Task: estimate the r²SCAN+rVV10 result for TiRuTe (F-43m, no. 216).
Answer: K_0 163 GPa

Task: estimate the r²SCAN result for VPt3 (Pm-3m).
Answer: K_0 251 GPa